| crystal | space group | case | theory | workfunction [eV] |
|---|---|---|---|---|
| LaRhPdGe2 | P4/nmm | (112) surface plane | DFT-r2SCAN | 3.9 |
| Fe13Ge2 | P-1 | (110) surface plane | DFT-PBEsol | 4.2 |
| La12Ni6Ga | Im-3 | (100) surface plane, spin-unpolarized | DFT-r2SCAN | 3.0 |
| RhCu8 | I4/mmm | (411) surface plane | DFT-PBEsol | 4.8 |